DFT results

Within ωB97X-D3(BJ), the Nb(CH$_{3}$)$_{3}$Cl$_{2}$···CH$_{3}$OH precursor complex on the gas-phase protolysis pathway to Nb(CH$_{3}$O)(CH$_{3}$)$_{3}$Cl + HCl (total electron spin 0) is found to have a Nb-Cl distance (bond that the reaction breaks) of 2.41 Å, a Nb-Cl Mayer bond order (bond that the reaction breaks) of 0.94, a H-O distance (bond that the reaction breaks) of 0.97 Å, a H-O Mayer bond order (bond that the reaction breaks) of 0.92, a Nb-O distance (bond that the reaction forms) of 2.32 Å and a Nb-O Mayer bond order (bond that the reaction forms) of 0.28.